{"formula": "BiNiPt6", "sg": "P4/mmm", "xc": "HSE03", "theoretical E_gap [eV]": 0.0}
{"formula": "TaRu2Al2Ge", "sg": "I4/mmm", "xc": "r2SCAN", "crystal density [g cm⁻³]": 9.876, "average distance from each atom to its closest neighbor [angstrom]": 2.575, "a [angstrom]": 4.221, "cell length c [angstrom]": 19.24, "avg. NN distance at the Ru site (8 neighbors) [angstrom]": 2.556}
{"formula": "NbMg2O3", "sg": "P-3m1", "xc": "PBEsol+DMFT", "theoretical E_gap [eV]": 0.0}
{"formula": "SnPb4S2Se3", "sg": "R-3m", "case": "+2% biaxial strain in the (0001) plane", "xc": "r2SCAN", "mean atomic volume [Å³ per atom]": 28}
{"formula": "Zn3Ni4Fe", "sg": "P4/mmm", "case": "+2% biaxial strain in the (001) plane, other dimensions held", "xc": "PBEsol", "average distance from each atom to its closest neighbor [angstrom]": 2.503, "minimum first-shell distance around Ni [angstrom]": 2.476, "maximum first-shell bond length around nickel [angstrom]": 2.653}
{"formula": "Pd2CuIn", "sg": "P4/mmm", "case": "+2% biaxial strain in the (110) plane", "xc": "LDA", "DOS within ~0.2 eV of E_F [states/eV per atom]": 0.226, "Fermi velocity averaged over the Fermi surface [10⁵ m/s]": 5.667}
{"formula": "HgAg2SiSeTe3", "sg": "Cm", "case": "Cm order with 67% unlike pairs", "xc": "r2SCAN", "theoretical E_gap [eV]": 0.4}
{"formula": "Cu2Au3", "sg": "R-3m", "xc": "AM05", "DOS within ~0.2 eV of E_F [states/eV per atom]": 0.295}